First-principles data

| Formula | System | Functional | Remark | Result |
|---|---|---|---|---|
| interstitial B at the coincidence interface of C54 TiSi2(001) with Ta-terminated WC-type TaN(0001) | most stable site, one solute atom per 1.38 nm², matched at 7:19 surface cells, rotated by 4.2°, TaN strained by -1.2% and -1.8%, with a the shortest axis and c the longest | DFT-r2SCAN | an idealized interface, with no sites tried inside the TaN; the host has moments that may be an artifact | solute-to-nearest-Si distance for the B solute 1.94 Å; solute-to-nearest-Ta distance for the B solute 2.20 Å; solute-to-nearest-Ti distance for the B solute 2.38 Å; net Bader charge of the B solute -2.25 e; boron solute atomic volume from Voronoi analysis 10.0 Å3 |
| B in place of Si at the coincidence phase boundary where Si-terminated CoSi₂(111) meets Si-terminated 3C-SiC(111) | most stable site, one solute atom per 1.10 nm², matched at 9:13 surface cells, rotated by 13.9°, SiC strained by 1.5% and 1.5% | DFT-r2SCAN | an idealized interface, with no sites tried inside the SiC | solute-to-nearest-Si distance for the B solute 2.03 Å; solute-to-nearest-Co distance for the B solute 2.27 Å; net Bader charge of the B solute -1.01 e; boron solute atomic volume from Voronoi analysis 11.3 Å3 |
| interstitial B at the (114)[1-10] symmetric tilt grain boundary in C11b MoSi2 | most stable site, one solute atom per 0.81 nm² | DFT-r2SCAN | - | solute-to-nearest-Si distance for the B solute 1.97 Å; solute-to-nearest-Mo distance for the B solute 2.26 Å; net Bader charge of the B solute -1.65 e; boron solute atomic volume from Voronoi analysis 10.3 Å3 |
| interstitial boron at the Σ = 11 (113)[1-10] symmetrical tilt grain boundary in fluorite-type NiSi₂ | most stable site, one solute atom per 0.72 nm² | DFT-r2SCAN | - | solute-to-nearest-Si distance for the B solute 1.93 Å; solute-to-nearest-Ni distance for the B solute 2.10 Å; net Bader charge of the B solute -1.08 e; boron solute atomic volume from Voronoi analysis 10.7 Å3 |
| interstitial B at the coincidence interface of Si-terminated NiSi2(111) with Ti-terminated TiN(111) | most stable site, one solute atom per 0.88 nm², matched at 7:12 surface cells, rotated by 10.9°, TiN strained by -2.8% and -2.8% | DFT-r2SCAN | an idealized interface, with no sites tried inside the TiN | solute-to-nearest-Si distance for the B solute 2.06 Å; solute-to-nearest-Ni distance for the B solute 2.15 Å; solute-to-nearest-Ti distance for the B solute 2.33 Å; net Bader charge of the B solute -1.28 e; boron solute atomic volume from Voronoi analysis 10.8 Å3 |